Calculated properties

(01-12) GaF3 with one additional GaF3 unit, reaction GaI2* + F* → GaFI2(g) at the added Ga atom (originally bonded to 6 F), 2.01 nm² slab cell; ωB97M-V//r2SCAN+rVV10 (remark: not checked against measurements); etch product desorption energy: 2.49 eV
clean (110) face of TiO2 in the rutile structure, N atom (in H3N2; bonded to 2 H and N, and to Ti of the surface) of the adsorbed product of the step N2H4 → NHNH2* + H* (N2H4 dissociates at a bond to H), surface coverage 0.87 nm⁻²; HSE06 ΔSCF on r2SCAN+rVV10 geometries (remark: not checked against measurements; the product may have lower forms); ΔEB(N 1s) relative to N coordinated by 2 H and one N in N2H4 gas: 0.50 eV
gallium phosphide GaP (space group F-43m), In on Ga's site at the P core of the 30° Shockley partial, Burgers vector 1/6⟨112⟩, line along ⟨110⟩, glide plane (111), core structure: glide set, with its core atoms paired along the line, one defect per 15.4 Å of line; HSE06 on r2SCAN geometries (remark: the same calculation in r2SCAN missed its lab check in Si); defect–dislocation binding energy at EF = EV + 0.36 eV, positive for attraction: 0.25 eV; defect–dislocation binding energy at EF = EV + 1.34 eV, positive for attraction: 0.28 eV
twin boundary on the (33-65) plane of WC-type TaN; PBEsol + Landauer transport (remark: the same calculation in r2SCAN missed its lab check on pure metals' clean boundaries; a lower structure may exist; sensitive to the cell, as the crystal has few channels; its magnetic state is unsure); RA of the spin-up channel alone: 92.3 fΩ m²; spin-down areal resistance: 92.3 fΩ m²
solution-phase Si-Si bond oxidation of Si(SiH3)(OH)2-SiH3 (Si cluster model, oxidizer: H2O2, solvent: water), multistep oxidation in 1 M etchant with 6 extra explicit solvent waters; ωB97M-V/SMD//B3LYP-D4 (remark: this method missed its lab check); electronic energy of the pre-reaction complex with respect to the separated reactants: -48.8 kJ/mol; electronic energy of TS1 (Si–O bond formation and H transfer) relative to the separated reactants: 12.0 kJ/mol; electronic energy of the adduct intermediate relative to the separated reactants: 7.1 kJ/mol; electronic energy of transition state 2 with respect to the isolated reactants, Si-O formation, Si-Si cleavage, O-O cleavage and H transfer: 30.1 kJ/mol; electronic energy of the post-reactive complex measured from the reactants at infinite separation: -601.0 kJ/mol
non-crystalline ZnSnO3, reaction Zn-O + H2 → Zn-H + H-O of one molecule with one Zn-O bond, one typical site with d(Zn–O) = 1.99 Å, CN(attacked Zn) = 4 O, CN(leaving O) = 4 Zn, ∠Zn–O–Zn = 90°, 109° and 113° to this bond; transition-state theory on r2SCAN+rVV10 (remark: not checked against measurements; a learned potential made the glass; other bonds change too; reducing the cations instead may be far more favourable; includes the molecule's move from another atom, where it may react more easily; a higher saddle may lie on the way; no tunnelling or back reaction); pre-exponential factor including the ZPE term at 25 °C (log10 of the value in s⁻¹): 14.5; pre-exponential factor including the ZPE term at 400 °C (log10 of the value in s⁻¹): 13.8; pre-exponential factor including the ZPE term at 900 °C (log10 of the value in s⁻¹): 13.5
zincite (ZnO), vanadium at the zinc position, ground-state configuration in each charge state; DD-r2SCAN (remark: not checked against measurements); V_rel (q = +1, EF = VBM): 2.8 Å3; relaxation volume in charge state +1 with the Fermi level at the conduction band minimum: 5.3 Å3; sensitivity of the defect formation energy to biaxial tensile strain in the (001) plane, charge state +1, electron chemical potential at the VBM: -55 meV/%; strain derivative of the defect formation energy under uniaxial tension along [100], charge state +1, Fermi level at the VBM: -15 meV/%
amorphous 1:4:1 indium-gallium-zinc oxide, O atom (bonded to 3 Ga; 1.99 Å from the defect) at an O vacancy holding one H (charge -1; as H on metal; the missing O was bonded to 1 In and 3 Ga; nearest metals Ga at 1.8 Å, Ga at 2.0 Å, In at 2.5 Å, Ga at 2.5 Å and Ga at 3.1 Å); HSE06 on r2SCAN geometries (remark: such values missed their lab check; a learned potential made the glass; metals trap two of the electrons, and in HSE06 such forms are almost never as stable as charge +1); nuclear quadrupole coupling constant C_Q of ¹⁷O: 5.33 MHz
sinoite (Si2N2O), point defect C(N), total spin moment of 0 μB in the +1 charge state and 1 μB in the 0 charge state; HISS + one-dimensional multiphonon theory with HSE06 coupling (remark: such values missed their lab check badly, and real capture can be far faster); direct multiphonon-emission cross section for valence-band hole capture at 300 K, q = 0: 3.1e-15 cm²
Si2CN4 (space group Aea2), point defect K(Si); DFT (r2SCAN); Q_Bader(K), q = +3: 0.87 e; Q_Bader(K), q = +1: 0.86 e; Q_Bader(K), q = -1: 0.85 e; Q_Bader(K), q = -2: 0.84 e; Q_Bader(K), q = -3: 0.83 e
monoclinic ZrO2, Si(Zr)-C(O) complex, charge +3, at a 3-fold site of O, C1 symmetry, local vibrational mode: the 2nd highest of 3, mainly a stretch of O-C; RPBE at r2SCAN's lattice (remark: its lab check passed, but had no case like this); ν_harm: 1068 cm-1
As2Se3 (space group C2/m), vanadium at the arsenic position, Wyckoff letter i, multiplicity 4, bonded to 6 Se, mean bond length 2.68 Å; DD-RSH-CAM (remark: this method missed its lab check on levels); no-phonon line energy for hole trapping by the defect in charge state -1: 0.57 eV; reorganization energy for hole capture by the q = -1 defect: 0.21 eV; mean phonon energy of the q → q + 1 hole-capture transition with q = -1: 21 meV; lower bound on the Huang–Rhys factor S for hole capture in charge state -1: 10.0; crossing-point barrier for nonradiative multiphonon hole capture by the center in charge state -1: 0.16 eV; emission peak energy for radiative hole capture in charge state -1: 0.36 eV
bare (0001) face of beta-Si3N4, intact adsorbed AsH3, surface coverage 0.67 nm⁻²; r2SCAN on r2SCAN+rVV10 geometries (remark: the surface is metastable, as it has a lower form; at best metastable, as a reacted form is lower); ΔE_vac relative to the adsorbate-free surface: -0.66 eV
β-Ga2O3:As (C2/m) with [As] = 3.2×10²¹ cm⁻³ (8.33% of the Ga sites), periodic neutral impurity centers of C1h symmetry, 6 O in the first coordination shell, pristine r2SCAN lattice vectors, non-SOC calculation; LAK on r2SCAN geometries (remark: not checked against measurements); ΔE_VBM (doped minus undoped, host cores aligned): -0.100 eV; retained spectral weight at the valence band maximum (VBM): 92 %; VBM weight on As: 0.1 %
wurtzite AlN (space group P63mc), Sc(Al)-O(N) complex, charge 0, spin 1/2, about C1 symmetry, nucleus: N with 4 Al at 1.87 to 1.90 Å, 3.6 Å from the atom with the most spin; hybrid DFT (HSE06); ¹⁴N Fermi contact hyperfine constant: 26.2 MHz; axial part b of the ¹⁴N hyperfine interaction (A∥ = a_iso + 2b): 1.65 MHz; quadrupolar coupling constant CQ for nitrogen-14: -0.24 MHz; asymmetry of the EFG tensor: 0.84; Voronoi atomic spin population ρ: 0.051 electrons; PAW-sphere s spin population of the atom: 0.008 electrons
monoclinic HfO2 (space group P21/c), Ca(Hf)-C(O) complex, ground-state configuration in each charge state; hybrid DFT (HSE06) (remark: the supercell may bias an open shell's anisotropy; not checked against measurements); ε(0/-1) − E_VBM at ΔV/V = -1.5% (hydrostatic): 3.471 eV; ε(0/-1) − E_VBM at ΔV/V = +1.5% (hydrostatic): 3.446 eV; ε(0/-1) − E_VBM at -2% biaxial (001) strain: 3.746 eV; ε(0/-1) − E_VBM at +2% biaxial (001) strain: 3.267 eV; Fermi level above EV at which the stable charge state changes between 0 and -1, at -1% strain under uniaxial stress along [100]: 3.485 eV; Fermi level above EV at which the stable charge state changes between 0 and -1, at +1% strain under uniaxial stress along [100]: 3.426 eV